At the r²SCAN-D4/SMD//B3LYP-D4 with no outer waters level, the aqueous ligand substitution [RuO(OH)₄] + H₂O₂ → [RuO(O₂)(OH)₂(H₂O)] + H₂O (ligand, in any protonation state: peroxide) (remark: not checked against measurements, and ωB97M-V/SMD's mean absolute error on binding constants is 8.1 log units; a ligand is largely a radical, so the oxidation state is only formal) shows a log K at 25 °C of -1.0.
According to RPA@PBEsol//r²SCAN+rVV10, AlMe3 adsorbed on amorphous HfO2 with 6.7 OH per nm² (coverage 0.84 per nm², intact) (remark: not checked against measurements; one small patch, and a learned potential made the glass; counts from the monomer, though the vapour can be largely dimers; a bond of the surface opens) has an adsorption energy (negative if bound) of -1.46 eV.
According to RPBE//rev-vdW-DF2, the (CH₃)₃CN adlayer on the Si-terminated TaSi₂(101̄2) surface (1.53 nm² cell) (remark: not checked against measurements) has a ΔE_f per adsorbate at θ = 0.7 nm⁻² (ref. CH₄(g), NH₃(g), H₂(g)) of 3.51 eV, a ΔE_f per adsorbate at θ = 1.3 nm⁻² (ref. CH₄(g), NH₃(g), H₂(g)) of 3.49 eV, a ΔE_f per adsorbate at θ = 2.0 nm⁻² (ref. CH₄(g), NH₃(g), H₂(g)) of 3.55 eV, a ΔE_f per adsorbate at θ = 2.6 nm⁻² (ref. CH₄(g), NH₃(g), H₂(g)) of 3.68 eV, a ΔE_f per adsorbate at θ = 3.3 nm⁻² (ref. CH₄(g), NH₃(g), H₂(g)) of 3.97 eV and a ΔE_f per adsorbate at θ = 3.9 nm⁻² (ref. CH₄(g), NH₃(g), H₂(g)) of 4.38 eV.
At the DFT-r2SCAN level, an ordered alloy with Be on 1 of 8 Ga sites in GaAs in F-43m (neutral Ga7BeAs8 cell of symmetry F-43m, in shear on (111) along [11-2], other stresses relaxed) (remark: not checked against measurements; earlier instabilities weren't tested) shows an ideal shear strength (first maximum of the true stress) of 6.70 GPa, an engineering shear strain γ at the ideal shear strength of 38.5 % and a relative change in ideal shear strength τ_max vs. the pure host of 5.5 %.
According to HSE06 on r²SCAN geometries, an O atom (neighbours Zn at 1.88 Å (which has 4 O), Zn at 1.99 Å (5 O), In at 2.09 Å (6 O), In at 2.21 Å (6 O); 2.34 Å from the defect) at interstitial H (charge 0; as H on metal; nearest metals Zn at 1.8 Å, Ga at 2.0 Å, Zn at 2.7 Å, In at 3.1 Å and Ga at 3.1 Å) in a-InGaZnO₄ obtained at a quenching rate of 270 K ps⁻¹ (remark: a learned potential made the glass; the structure isn't a minimum in HSE06; this form is never the stable one in HSE06) has an A_iso(¹⁷O) of -30.2 MHz, a ¹⁷O hyperfine principal value (smallest in magnitude) of -12.6 MHz, an intermediate-magnitude principal component of the oxygen-17 hyperfine interaction of -12.8 MHz and a largest-magnitude principal value of the ¹⁷O hyperfine tensor of -65.2 MHz.
At the transition-state theory on rev-vdW-DF2//r²SCAN+rVV10 level, the reaction Mo(C6H6)2 → Mo(C6H6)* + C6H6 on (3 NH₂ + 1 NH₃) per 4 top Al atoms on AlN(0001) (1.00 nm² cell, gas at 10 Pa) (remark: this method missed its lab check on sticking probabilities; a lower path may exist; a structure isn't fully relaxed; an upper limit; from a constrained structure, not a true saddle; the polar slab has an unscreened field; with estimated vibrations) shows a log10 of the net turnover frequency in s⁻¹ at 150 °C, neglecting competing reactions of -19.5, a log10 of the net turnover frequency in s⁻¹ at 250 °C, neglecting competing reactions of -15.9, a log10 of the net turnover frequency in s⁻¹ at 350 °C, neglecting competing reactions of -13.3 and a log10 of the net turnover frequency in s⁻¹ at 450 °C, neglecting competing reactions of -11.5.
According to DFT-r2SCAN, GaN (wurtzite), La content 16.7% of cation sites ((0001) film at -3% biaxial strain, one quasi-random Ga40La8N48 cell) (remark: not checked against measurements) has an ε_11^S (static, ⊥ c) of 12.23 and a c-axis static dielectric constant, strain-clamped of 14.23.
At the LAK + Landauer transport level, the Σ3 (22-1)/(001)[1-10] asymmetric tilt grain boundary in rock-salt TiN (remark: the same calculation in r2SCAN missed its lab check on pure metals' clean boundaries) shows a specific resistance of 1.57 fΩ m², a R̄ (incident from (221̄) grain) of 67.9 %, a R̄ (incident from (001) grain) of 63.0 % and a Landauer–Büttiker conductance per unit area of 0.4182 ×10¹⁵ S/m².